First-principles data

a freestanding GaN thin film with (0001) orientation and 4 cation layers derived from the wurtzite structure (P63mc) (2×2 cell, with 1 × (N³⁻ added on the positive face and N³⁻ taken off on the negative face) per 35 Å² cell) was studied in r2SCAN+rVV10 (remark: not checked against measurements), where its mean bond distance from N to its 3 nearest-neighbor cations at the surface the polarization points away from equals 1.86 Å and its average Bader charge of N bonded to 3 cations at the negative polar face equals -1.49 e.